Calculated properties

Task: estimate the HSE06 on r2SCAN geometries result for an O atom (bonded to 2 In and 2 Ga; 2.63 Å from the defect) at interstitial H (charge -1; as a hydroxyl; nearest metals In at 2.6 Å, In at 2.6 Å, In at 2.7 Å, Ga at 2.8 Å and Ga at 2.9 Å) in amorphous In-Ga-O with In:Ga = 3:1 (remark: such values missed their lab check; a learned potential made the glass; it may ionize in a larger cell; metals trap two of the electrons, and in HSE06 such forms are almost never as stable as charge +1).
Answer: electric quadrupole coupling constant C_Q of the O-17 nucleus -2.76 MHz

Task: estimate the DFT-r2SCAN result for Br trapped at a vacancy of Ti in TiSi2 (Fddd) (remark: not checked against measurements).
Answer: log10 of the vacancy concentration per host atom required to trap 50% of the Br at 100 °C -34.8, log10 of the vacancy concentration per host atom required to trap 50% of the Br at 400 °C -19.7 and log10 of the vacancy concentration per host atom required to trap 50% of the Br at 800 °C -12.6

Q: What does r2SCAN+rVV10 give for a full inhibitor layer of acetylacetone (enol) (bound by Hacac + OH* → C5H7O2* + H2O) on Cu2O(100) with a bridging OH density of 5.6 nm⁻², as a model of the native oxide on Cu (1.43 nm² slab cell, inhibitor loading 2.8 molecules/nm²)?
A: The diameter of the largest hole left once the weakest-bound molecule is removed is 3.9 Å, the surface coverage θ from the molecules' van der Waals radii is 0.83, the maximum pinhole diameter is 1.3 Å and the average layer height above the surface, taken at the molecules' uppermost atoms is 4.2 Å.

Q: What does LAK on r2SCAN geometries give for a Ga atom (bonded to 5 O at 1.90 to 1.99 Å) in amorphous Ga-Zn-O with Ga:Zn = 2:1 (defect-free, melt-quenched sample 1) (remark: such values missed their lab check; a learned potential made the glass)?
A: The ⁷¹Ga QCC (C_Q) is -14.3 MHz.

Task: estimate the DFT-r2SCAN result for the P_O defect in quartz (silicon(IV) oxide) (P3221) (spin state with total moment 1 μB for defect charge +2 and 2 μB for defect charge +1, metastable form of the defect at charge +1) (remark: it has rearranged away from the named sites; a lower electronic state was found; such energies were too low in their lab check).
Answer: photon energy of vertical emission on electron capture at charge +2, if radiative 2.10 eV and Franck-Condon photoionization energy for hole release from charge +2 4.51 eV

Q: What does DFT (LDA) give for Ca+Hf co-substituted rocksalt GaN (cation-site fractions: 25% Ca, 25% Hf) (fully relaxed, single Ga24Ca12Hf12N48 SQS) (remark: the same calculation in r2SCAN+rVV10 missed its lab check)?
A: The energy relative to the wurtzite phase is 99.8 meV per formula unit.

Task: estimate the ωB97M(2)//PBE0-D3(BJ) result for the gas-phase reaction ReO3(OtBu) → ReO3(OH) + Me2C=CH2 (remark: not checked against measurements).
Answer: heat of reaction at 298 K (ΔH, negative if exothermic) 94.2 kJ mol⁻¹

Q: What does optB88-vdW//rev-vdW-DF2 give for the reaction Ir(CH2CHCHCH2)Cp(g) + N2H4(g) → Ir(s) + 9/2 C2H2(g) + 3 H2(g) + N2(g) (remark: this method missed its lab check, putting depositions too far uphill)?
A: The reaction energy (electronic) is 8.20 eV, the Gibbs free energy change at 200 °C for gaseous reactants and products each at 1 bar is 2.48 eV, the Gibbs free energy change at 300 °C for gaseous reactants and products each at 1 bar is 1.50 eV and the Gibbs free energy change at 400 °C for gaseous reactants and products each at 1 bar is 0.51 eV.

Task: estimate the B3LYP-D4/C-PCM with no outer waters result for aqueous [VO2Cl(H2O)3] (distorted octahedral, singlet).
Answer: highest harmonic vibrational frequency 3834 1/cm

Q: What does optB88-vdW//rev-vdW-DF2 give for the H-transfer step from adsorbed CH3CHC(O)CHC to the Ru(0001) surface, CH3CHC(O)CHC* → CH3CC(O)CHC* + H* (remark: not checked against measurements)?
A: The reaction energy with each species adsorbed separately is 0.30 eV.

Task: estimate the transition-state theory on r2SCAN+rVV10 result for MoO2Br2 adsorbed on a full inhibitor layer of aniline (bound by aniline → C6H6N* + ½ H2; 2.6 per nm²), less one molecule per cell, on clean Mo(110) (lateral cell area: 1.54 nm²) (remark: not checked against measurements; with estimated vibrations).
Answer: Arrhenius desorption activation energy of the intact molecule at 400 °C 5.62 eV, log10 of the pre-exponential for desorption of the adsorbed molecule without reaction, in s⁻¹, at 400 °C 18.2, lg(k_des/s⁻¹), molecular desorption, T = 250 °C -35.9, lg(k_des/s⁻¹), molecular desorption, T = 400 °C -23.8 and lg(k_des/s⁻¹), molecular desorption, T = 550 °C -16.2

Q: What does rev-vdW-DF2 on r2SCAN+rVV10 geometries give for the reaction Si-N + NH3 → Si-NH2 + H-N of one molecule with one Si-N bond in amorphous SiBCN with 8% H (modelled as Si28B24N54C8H10) (at one 1.67 Å bond picked as typical, with the attacked Si bonded to 3 N and 1 C, and the leaving N to 3 Si at angles of 124° and 140° to the bond) (remark: barely checked against measurements; the glass is a bond-switching model; other bonds change too; this glass's gap and easiest reactions may be those of defects; probably about 0.2 eV too low, to judge by coupled cluster on molecules; the attacked bond doesn't fully break)?
A: The energy of the activated complex relative to the free gas and the bare glass is 4.09 eV and the activation energy relative to the molecule's lowest-energy state next to the bond is 1.35 eV.